First-principles data

DFT-r2SCAN predicts that an O atom (bonded to 1 In and 2 Ga; 3.60 Å from the defect) at an O vacancy (charge +2; the missing O was bonded to 2 Ga and 2 Zn; nearest metals Ga at 2.1 Å, Zn at 2.2 Å, Zn at 2.3 Å, Ga at 2.3 Å and In at 3.4 Å) in a-InGaZnO4 cooled at a rate of 3 × 10¹² K/s (remark: such values missed their lab check; a learned potential made the glass) has a ¹⁷O quadrupolar coupling constant C_Q of 5.14 MHz and a quadrupole asymmetry parameter η of 0.13.